Computed values

[PBEsol] Cu3Pt (Pmm2, #25), -3% uniaxial strain along [010]: electronic density of states near the Fermi level (within about 0.2 eV) = 0.325 states/eV per atom, mean Fermi speed = 6.203 10⁵ m/s, energy relative to the unstrained structure = 8.871 meV atom⁻¹, tension-positive uniaxial stress = -7.291 GPa
[PBEsol] WMo2Ni2 (I4mm), -2.4% uniaxial strain along [001]: electronic density of states near the Fermi level (within about 0.2 eV) = 0.352 states/eV per atom, energy relative to the unstrained structure = 10.40 meV atom⁻¹, tension-positive uniaxial stress = -10.43 GPa